## bare In0.5Ga0.5As(110) surface, Ru atom (bonded to 4 O, and to As of the surface) of intact adsorbed RuO4, adsorbate coverage of 0.69 per nm²
PBEsol ΔSCF on r2SCAN+rVV10 geometries results
remark: its lab check passed, but had no case like this; the alloy is an ordered stand-in; its calibration, in a metal, may not carry over; a bond of the surface opens; less sure, as electrons probably drifted into a level that the hole pulls down; less sure for a transition metal in a compound
core-level Ru 3d5/2 binding energy (from the vacuum level of the adsorbate-free surface, calibrated to one measured line): 287.96 eV

## bare Ru(0001), surface Ru atom (bonded to 9 Ru, and to C of the adsorbate; level with the adsorbate-free surface's top heavy atom; one of 9 alike) beside the adsorbed product of the step AlMe2* → AlMe* + Me* (earlier: AlMe3 monomer dissociates at its bond to Me), coverage 0.99 per nm²
RPBE ΔSCF on r2SCAN+rVV10 geometries results
remark: its lab check passed, but had no case like this; one Me had left the Al atom beforehand, which the equation doesn't show; the product may have lower forms
core-level Ru 3d5/2 binding energy (from the Fermi level, calibrated to one measured line): 279.80 eV
core-level Ru 3d5/2 binding-energy shift (relative to the substrate's own line): -0.19 eV

## bare RuAl(110) surface, surface Ru atom (bonded to H, 6 Al and 4 Ru, and to C of the adsorbate; 0.1 Å above the adsorbate-free surface's top heavy atom) beside intact adsorbed CoCp2, adsorbate coverage of 1.00 per nm²
r2SCAN ΔSCF on r2SCAN+rVV10 geometries results
remark: its lab check passed, but had no case like this; partly dissociated, with a bond stretched by over 18%; may be in another magnetic state; its calibration, in a metal, may not carry over; at best metastable, as a reacted form is lower
core-level Ru 3d5/2 binding energy (from the Fermi level, calibrated to one measured line): 278.88 eV